Computed values

Compound & Symmetry & System & Method & Remark & Result \\
\hline
amorphous Al2O3 with 7.2 OH per nm² & - & N atom (bonded to 2 C and Ta; one of 3 alike) of intact adsorbed Ta(NtBu)(NEt2)3, coverage 0.45 per nm² & r2SCAN ΔSCF on r2SCAN+rVV10 geometries & not checked against measurements; one small patch, and a learned potential made the glass; the surface is metastable, as it has a lower form; at best metastable, as a reacted form is lower & N 1s binding energy shift with respect to N bonded to 2 C and Ta in gas-phase TBTDET -0.65 eV; initial-state part of the N 1s shift (relative to N bonded to 2 C and Ta in gaseous Ta(NtBu)(NEt2)3) -0.05 eV; final-state (screening) part of the N 1s shift (relative to N bonded to 2 C and Ta in gaseous Ta(NtBu)(NEt2)3) -0.60 eV \\
Si3N4/GaN stack with interfaces on the polar GaN faces & - & N atom (bonded to 3 Si at 1.71 to 1.76 Å; 3.6 Å from the defect's centre; 5.3 Å into the amorphous Si3N4 from the interface at the N face (000-1) of GaN) at an N vacancy (charge -1; 3.7 Å into the amorphous Si3N4 from the interface at the Ga face (0001) of GaN) in a stack & HSE06 ΔSCF & atoms' shifts narrowly missed their lab check; one small model of the interface; includes a wider rearrangement of the stack; atoms move off their sites; a lower structure may be missing; includes this model's interface dipole & N 1s binding energy shift referenced to the average in the interior of defect-free GaN -0.36 eV \\
nitrided SiO2 on the polar faces of 4H-SiC & - & N atom (bonded to 1 H at 1.03 Å and 3 Si at 1.91 to 1.95 Å; bonded to the added H; 0.8 Å into the 4H-SiC from the interface at the C face (000-1) of 4H-SiC) at interstitial H (charge +1; 0.2 Å into the amorphous SiO2 from the interface at the C face (000-1) of 4H-SiC) in a stack & r2SCAN ΔSCF on HSE06 geometries & atoms' shifts narrowly missed their lab check; one small model of the interface & N 1s binding energy shift with respect to the same atom without the defect 2.69 eV \\
Si3N4/Al0.25Ga0.75N stack with interfaces on the polar Al0.25Ga0.75N faces & - & N atom (bonded to 3 Si at 1.70 to 1.86 Å; 1.9 Å from the defect's centre; 3.6 Å into the amorphous Si3N4 from the interface at the N face (000-1) of Al0.25Ga0.75N) at a Si dangling bond (backed by three N) (charge -1; 5.2 Å into the amorphous Si3N4 from the interface at the N face (000-1) of Al0.25Ga0.75N) in a stack & r2SCAN ΔSCF on HSE06 geometries & atoms' shifts narrowly missed their lab check; one small model of the interface & N 1s binding energy shift with respect to the same atom without the defect -1.36 eV \\
clean (111) surface of aluminum & - & N atom (bonded to 2 H and N) of intact adsorbed N2H4, coverage 0.91 per nm² & RPBE ΔSCF on r2SCAN+rVV10 geometries & not checked against measurements & N 1s CLS (reference: N bonded to 2 H and N in N2H4 gas, adsorbate-free surface WF added) -1.76 eV \\
amorphous InGaZnO4 with 6.9 OH per nm² & - & N atom (bonded to 2 C and Hf, and to Ga of the surface) of intact adsorbed Hf(NEtMe)4, coverage 0.43 per nm² & HSE06 ΔSCF on r2SCAN+rVV10 geometries & not checked against measurements; one small patch, and a learned potential made the glass; the surface is metastable, as it has a lower form; at best metastable, as a reacted form is lower & N 1s core-level shift relative to N bonded to 2 C and one Hf in gas-phase Hf(NEtMe)4 0.59 eV \\
bare β-Si3N4(0001) & - & N atom (bonded to 2 C and Zr) of intact adsorbed Zr(NEtMe)4, coverage 0.67 per nm² & r2SCAN ΔSCF on r2SCAN+rVV10 geometries & not checked against measurements; the surface is metastable, as it has a lower form; partly dissociated, with a bond stretched by over 18% & N 1s core-level shift (CLS) referenced to N bonded to 2 C and Zr in a free Zr(NMeEt)4 molecule 0.66 eV; initial-state part of the N 1s shift (relative to N bonded to 2 C and Zr in gaseous Zr(NEtMe)4) 1.72 eV; final-state (screening) part of the N 1s shift (relative to N bonded to 2 C and Zr in gaseous Zr(NEtMe)4) -1.06 eV \\
GaN(10-10), with one F on each top Ga and one H on each top N & - & N atom (in C8H25HfN4; bonded to 2 C and Hf; one of 3 alike) of reacted Hf(NMe2)4 (turned into C8H25HfN4 (with H from the slab, on F)), coverage 1.01 per nm² & PBEsol ΔSCF on r2SCAN+rVV10 geometries & not checked against measurements; other products may be lower & core-level shift (CLS) of N 1s referenced to the N atom with 2 C and one Hf as nearest neighbors in an isolated Hf(NMe2)4 molecule 0.61 eV \\
OH-terminated bixbyite In2O3(111) with a bridging OH density of 3.4 nm⁻² & - & N atom (in C4H13N2Si; bonded to 2 C and Si, and to In of the surface) of the adsorbed product of the step O-H* + SiH(NMe2)3 → O-SiH(NMe2)2* + HNMe2, coverage 0.56 per nm² & HSE06 ΔSCF on r2SCAN+rVV10 geometries & not checked against measurements; the product may have lower forms & N 1s core-level shift (CLS) referenced to N with 2 C and one Si as bonded neighbors in the free tris(dimethylamino)silane (3DMAS) molecule -0.27 eV \\
aluminium nitride (AlN) & - & Sc_Al-Sc_Al complex, charge 0, atom: N with 4 Al at 1.91 to 1.94 Å and 1 Sc at 2.88 Å, 2.9 Å from the defect & HSE06 ΔSCF on r2SCAN geometries & such values missed their lab check & change in nitrogen 1s binding energy from its perfect-crystal value 0.30 eV \\
Si0.5Ge0.5(100) with every Si–Ge dimer saturated by OH (on Si) and H (on Ge), adjacent dimers in a row oppositely oriented & - & N atom (in C11H24N3Zr; bonded to 2 C and Zr; one of 2 alike) of reacted ZrCp(NMe2)3 (turned into C11H24N3Zr (with H from the slab, on O)), coverage 0.82 per nm² & PBEsol ΔSCF on r2SCAN+rVV10 geometries & not checked against measurements; one random arrangement of the alloy; other products may be lower & ΔBE N 1s vs. isolated ZrCp(NMe2)3 molecule (N bonded to 2 C and Zr, 3-atom average) -1.09 eV \\
clean (0001) surface of ruthenium & - & N atom (bonded to 2 C and Ta, and to Ru of the surface; one of 2 alike) of intact adsorbed Ta(NtBu)(NEt2)3, coverage 0.63 per nm² & PBEsol ΔSCF on r2SCAN+rVV10 geometries & not checked against measurements & core-level N 1s binding-energy shift (relative to N bonded to 2 C and Ta in gaseous Ta(NtBu)(NEt2)3, after adding the adsorbate-free surface's work function) 0.42 eV \\
Si2N2O film on the Si(001) substrate & - & N atom (bonded to 2 Si at 1.66 to 1.69 Å with an angle of 138°; 3.5 Å from the defect's centre; 0.3 Å into the Si from the interface) at an N vacancy (charge -1; 3.2 Å into the amorphous Si2N2O from the interface) in a stack & PBEsol ΔSCF on HSE06 geometries & atoms' shifts narrowly missed their lab check; one small model of the interface & N 1s binding energy shift with respect to the same atom without the defect -2.29 eV; N 1s chemical shift due to initial-state effects, relative to the same atom in the defect-free system -1.92 eV; final-state term of ΔEB(N 1s) relative to the same atom in the defect-free model -0.37 eV \\
Si3N4 film on the Si(001) substrate & - & N atom (bonded to 3 Si at 1.75 to 1.78 Å; 2.4 Å from the defect's centre; 1.7 Å into the amorphous Si3N4 from the interface) at an N vacancy (charge +1; 1.6 Å into the amorphous Si3N4 from the interface) in a stack & HSE06 ΔSCF & atoms' shifts narrowly missed their lab check; one small model of the interface & N 1s core-level shift with respect to the mean binding energy in the interior of a-Si3N4 without the defect 0.26 eV \\
Ir(111)-(2×2)-O (θ = 1/4, fcc sites) & - & N atom (bonded to 2 C and Hf; N-C 1.36 to 1.46 Å, N-Hf 2.18 Å; one of 2 alike) of intact adsorbed HfCp(NMe2)3, coverage 0.98 per nm² & r2SCAN ΔSCF on r2SCAN+rVV10 geometries & not checked against measurements & core-level N 1s binding-energy shift (relative to N bonded to 2 C and Hf in gaseous HfCp(NMe2)3, a mean over 3 such atoms, after adding the adsorbate-free surface's work function) 0.23 eV; initial-state part of the N 1s shift (relative to N bonded to 2 C and Hf in gaseous HfCp(NMe2)3, a mean over 3 such atoms, after adding the adsorbate-free surface's work function) 2.64 eV; final-state (screening) part of the N 1s shift (relative to N bonded to 2 C and Hf in gaseous HfCp(NMe2)3, a mean over 3 such atoms, after adding the adsorbate-free surface's work function) -2.41 eV \\
m-HfO2(010) with TiN(001) top and bottom electrodes and 3.7 additional O atoms per nm² & - & N atom (bonded to 5 Ti at 2.09 to 2.27 Å and 1 La at 2.87 Å; bonded to the added La; in the electrode's outer plane) at La on Hf's site (2.8 Å into the monoclinic HfO2(010) from the electrode's outer plane) in a stack & r2SCAN ΔSCF & atoms' shifts narrowly missed their lab check; one small model of the interface & N 1s binding energy shift with respect to the same atom without the defect 0.12 eV \\
La2O3(0001) (hexagonal, hydroxylated, 10.0 OH/nm²) & - & N atom (in C9H24N3Zr; bonded to 2 C and Zr; accepting an H bond from O; one of 3 alike) of the adsorbed product of the step O-H* + Zr(NEtMe)4 → O-Zr(NEtMe)3* + HNEtMe, coverage 0.83 per nm² & PBEsol ΔSCF on r2SCAN+rVV10 geometries & not checked against measurements; one of several forms of this termination; the surface is metastable, as it has a lower form; the product may have lower forms; a little less sure, as it converged slowly & N 1s core-level shift (CLS) referenced to N bonded to 2 C and Zr in a free Zr(NMeEt)4 molecule -1.54 eV \\
Si-terminated bare CoSi2(111) surface (outermost trilayer Si-Co-Si) & - & N atom (bonded to 2 C and Zr, and to Si of the surface; one of 3 alike) of intact adsorbed ZrCp(NMe2)3, coverage 0.91 per nm² & r2SCAN ΔSCF on r2SCAN+rVV10 geometries & not checked against measurements; partly dissociated, with a bond stretched by over 18% & core-level N 1s binding-energy shift (relative to N bonded to 2 C and Zr in gaseous ZrCp(NMe2)3, a mean over 3 such atoms, after adding the adsorbate-free surface's work function) 1.34 eV; initial-state part of the N 1s shift (relative to N bonded to 2 C and Zr in gaseous ZrCp(NMe2)3, a mean over 3 such atoms, after adding the adsorbate-free surface's work function) 3.37 eV; final-state (screening) part of the N 1s shift (relative to N bonded to 2 C and Zr in gaseous ZrCp(NMe2)3, a mean over 3 such atoms, after adding the adsorbate-free surface's work function) -2.03 eV \\
hydroxylated monoclinic HfO2(-111), with 2.3 terminal OH and 2.3 bridging OH per nm² & - & N atom (bonded to C and Mo; one of 2 alike) of intact adsorbed Mo(NtBu)2(NMe2)2, coverage 0.57 per nm² & r2SCAN ΔSCF on r2SCAN+rVV10 geometries & not checked against measurements & core-level N 1s binding-energy shift (relative to N bonded to C and Mo in gaseous Mo(NtBu)2(NMe2)2) 0.00 eV; initial-state part of the N 1s shift (relative to N bonded to C and Mo in gaseous Mo(NtBu)2(NMe2)2) 0.85 eV; final-state (screening) part of the N 1s shift (relative to N bonded to C and Mo in gaseous Mo(NtBu)2(NMe2)2) -0.85 eV \\
fluorinated anatase TiO2(101), with 5.2 terminal F and 5.2 bridging F per nm² & - & N atom (bonded to 2 C, and to Ti of the surface) of intact adsorbed pyridine, coverage 0.86 per nm² & HSE06 ΔSCF on r2SCAN+rVV10 geometries & not checked against measurements & core-level binding-energy shift of N 1s with respect to N bonded to 2 C in pyridine vapor 1.61 eV \\
clean (0001) surface of cobalt & - & N atom (bonded to H, C and N) of intact adsorbed 1,2,4-triazole, coverage 1.19 per nm² & r2SCAN ΔSCF on r2SCAN+rVV10 geometries & not checked against measurements & core-level N 1s binding-energy shift (relative to N bonded to H, C and N in gaseous triazole, after adding the adsorbate-free surface's work function) -1.50 eV; initial-state part of the N 1s shift (relative to N bonded to H, C and N in gaseous triazole, after adding the adsorbate-free surface's work function) 1.34 eV; final-state (screening) part of the N 1s shift (relative to N bonded to H, C and N in gaseous triazole, after adding the adsorbate-free surface's work function) -2.84 eV \\
h-BN & P63/mmc & N on B's site next to N on B's site, at the measured lattice, charge 0, atom: N with 3 B at 1.44 Å, 3.1 Å from the defect & PBEsol ΔSCF on r2SCAN geometries & such values missed their lab check & change in nitrogen 1s binding energy from its perfect-crystal value -0.20 eV \\
orthorhombic Hf0.5Zr0.5O2 between TiN(111) electrodes with 5.6 more O per nm² & - & N atom (bonded to 1 Si at 1.86 Å and 5 Ti at 2.10 to 2.45 Å; bonded to the added Si; 0.9 Å into the electrode from the electrode's outer plane that the polarization points towards) at Si on Ti's site (in the electrode's outer plane that the polarization points towards) in a stack & r2SCAN ΔSCF & atoms' shifts narrowly missed their lab check; one small model of the interface; the oxide has a head-to-head domain wall & N 1s binding energy shift with respect to the same atom without the defect -0.13 eV \\
Mo(110) surface with a 1/2 ML (2×1) oxygen overlayer in threefold sites & - & N atom (in C9H24HfN3; bonded to 2 C and Hf, and to Mo of the surface) of reacted Hf(NEtMe)4 (split into C9H24HfN3 (on Mo and O) and C3H8N (on Mo)), coverage 0.55 per nm² & PBEsol ΔSCF on r2SCAN+rVV10 geometries & not checked against measurements; other products may be lower & core-level N 1s binding-energy shift (relative to N bonded to 2 C and Hf in gaseous Hf(NEtMe)4, after adding the adsorbate-free surface's work function) 0.48 eV \\
gaseous hydrogen cyanide (HCN) & - & N atom (bonded to C), isolated molecule & all-electron r2SCAN ΔSCF on r2SCAN+rVV10 geometries & - & N 1s CLS relative to N coordinated to 3 H in an isolated NH3 molecule 1.18 eV \\
TaN(001)/monoclinic HfO2(001)/TaN(001) & - & N atom (bonded to 5 Ta at 2.07 to 2.70 Å; 3.2 Å from the defect's centre; in the electrode's outer plane) at C on O's site (2.2 Å into the monoclinic HfO2(001) from the electrode's outer plane) in a stack & PBEsol ΔSCF on r2SCAN geometries & atoms' shifts narrowly missed their lab check; one small model of the interface; the stack has a lower, rebuilt form & N 1s binding energy shift with respect to the same atom without the defect -0.44 eV; N 1s chemical shift due to initial-state effects, relative to the same atom in the defect-free system -0.42 eV; final-state term of ΔEB(N 1s) relative to the same atom in the defect-free model -0.02 eV \\
clean (111) surface of palladium & - & N atom (bonded to 2 C and Si, and to Pd of the surface) of intact adsorbed SiMe3(NMe2), coverage 0.95 per nm² & RPBE ΔSCF on r2SCAN+rVV10 geometries & not checked against measurements & core-level N 1s binding-energy shift (relative to N bonded to 2 C and Si in gaseous SiMe3(NMe2), after adding the adsorbate-free surface's work function) 0.16 eV \\
Si3N4 capped with SiO2 & - & N atom (bonded to 3 Si at 1.67 to 1.79 Å; 3.3 Å from the defect's centre; 4.1 Å into the amorphous Si3N4 from the interface) at a Si dangling bond (backed by three N) with B in place of the Si (charge 0; 6.6 Å into the amorphous Si3N4 from the interface) in a stack & r2SCAN ΔSCF on HSE06 geometries & atoms' shifts narrowly missed their lab check; one small model of the interface & N 1s core-level shift with respect to the mean binding energy in the interior of a-Si3N4 without the defect -0.16 eV \\
HfO2/SiO2 (both amorphous) between (001)-oriented TiN electrodes with O added at an areal density of 1.7 nm⁻² & - & N atom (bonded to 6 Ti at 2.09 to 2.17 Å; 2.9 Å from the defect's centre; 2.1 Å into the electrode from the electrode's outer plane against the amorphous HfO2) at O on N's site (in the electrode's outer plane against the amorphous HfO2) in a stack & PBEsol ΔSCF on r2SCAN geometries & atoms' shifts narrowly missed their lab check; one small model of the interface; the stack has a lower, rebuilt form & N 1s binding energy shift with respect to the same atom without the defect 0.08 eV; N 1s chemical shift due to initial-state effects, relative to the same atom in the defect-free system 0.06 eV; final-state term of ΔEB(N 1s) relative to the same atom in the defect-free model 0.02 eV \\
monoclinic ZrO2(010) between TiN(001) electrodes with 5.5 more O per nm² & - & N atom (bonded to 1 N at 1.36 Å and 3 Ti at 2.03 to 2.04 Å; bonded to the added N; in the electrode's outer plane) at N on O's site (0.7 Å outside the electrode's outer plane) in a stack & r2SCAN ΔSCF & atoms' shifts narrowly missed their lab check; one small model of the interface; includes a wider rearrangement of the stack; atoms move off their sites & N 1s binding energy shift with respect to the same atom without the defect 1.00 eV \\
α-quartz SiO2(0001) with 9.7 geminal silanols per nm² & - & N atom (in C11H25HfN3; bonded to 2 C and Hf) of reacted HfCp(NMe2)3 (turned into C11H25HfN3 (with H2 from the slab, on O)), coverage 0.70 per nm² & PBEsol ΔSCF on r2SCAN+rVV10 geometries & not checked against measurements; other products may be lower & N 1s core-level shift (CLS) vs. N bonded to 2 C and Hf in gas-phase CpHf(NMe2)3, averaged over 3 such atoms 1.03 eV \\
Ge(100)-(2×1) with two Cl atoms per dimer, one at each end & - & N atom (in C8H24HfN4; bonded to 2 C and Hf, and to Ge of the surface) of reacted Hf(NMe2)4 (turned into C8H24ClHfN4 (with Cl from the slab, on Ge)), coverage 0.78 per nm² & PBEsol ΔSCF on r2SCAN+rVV10 geometries & not checked against measurements; other products may be lower & core-level shift (CLS) of N 1s referenced to the N atom with 2 C and one Hf as nearest neighbors in an isolated Hf(NMe2)4 molecule 1.28 eV \\